First-principles data

According to r2SCAN+SOC, tetragonal LaZn2HgSi (I4mm) has an E_f of -0.49 eV/atom.
According to rev-vdW-DF2, hexagonal MgSn2 (P-62m) (remark: doubtful: it includes the strain energy of another functional's geometry) has an E_f of 0.07 eV/atom.
According to r2SCAN+D3(BJ)-ATM, orthorhombic Zr3TiN4 (Pmm2) has an E_f of -1.89 eV/atom.
At the DFT (PBEsol) level, monoclinic K2PbSeTe (P21/m) shows an E_f of -0.80 eV/atom.
According to DFT (PBEsol), Zr2RuAl3 (R-3m) has an E_f of -0.60 eV/atom.
At the BEEF-vdW level, orthorhombic La2Cu2Sn (Immm) shows an E_f of -0.45 eV/atom.
According to optB88-vdW, monoclinic InAl4GaN6 (Cm) (remark: doubtful: it includes the strain energy of another functional's geometry) has an E_f of -1.25 eV/atom.
According to SCAN+rVV10, rhombohedral AlSiP (R3m) has an E_f of -0.43 eV/atom.
At the r2SCAN meta-GGA level, CaZn2Ag2 (I4/mmm) shows an E_f of -0.20 eV/atom.
According to DFT-LDA, Na4Cl3Br (Pm-3m) (remark: doubtful: it includes the strain energy of another functional's geometry) has an E_f of -1.91 eV/atom.
At the HSE06 hybrid DFT level, rhombohedral Hf3Ta3Sn2 (R32) shows an E_f of -0.12 eV/atom.
According to DFT (PBEsol), monoclinic Ba4MgZn3Al2 (Cm) has an E_f of -0.17 eV/atom.
According to r2SCAN meta-GGA, hexagonal MgCo5 (P-62m) (remark: doubtful: it relaxed to a cell whose proportions differ from the given one's by over 8%) has an E_f of 0.10 eV/atom.
According to r2SCAN+rVV10, tetragonal Zn4HgSeTe4 (I-4) (remark: doubtful: it includes the strain energy of another functional's geometry) has an E_f of -0.50 eV/atom.
According to DFT (PBEsol), trigonal BeCdHgS3 (P3m1) has an E_f of -0.52 eV/atom.
At the MACE-MPA-0 (machine-learned potential) level, tetragonal Hf2NiGa (P4/mmm) shows an E_f of -0.40 eV/atom.
At the DFT (PBEsol) level, Mg2CdZn2O5 (R3m) shows an E_f of -1.81 eV/atom.
According to DFT-LDA, tetragonal SnBiO2I (I4mm) has an E_f of -1.44 eV/atom.
At the DFT (PBEsol) level, orthorhombic YScInN3 (Imm2) shows an E_f of -1.23 eV/atom.
According to DFT-LDA, trigonal In5GaP5As (P3m1) (remark: doubtful: it includes the strain energy of another functional's geometry) has an E_f of -0.21 eV/atom.
At the PET-OMAD-S (machine-learned potential) level, tetragonal Sn2CGe (I-42d) shows an E_f of 0.50 eV/atom.
At the DFT (PBEsol) level, tetragonal SnPbGe2 (P-4m2) shows an E_f of 0.16 eV/atom.
At the r2SCAN+rVV10+SOC level, PbCdS2 (C2/m) (remark: doubtful: it includes the strain energy of another functional's geometry) shows an E_f of -0.69 eV/atom.
At the DFT (PBEsol) level, rhombohedral AuRhS2 (R-3m) shows an E_f of -0.42 eV/atom.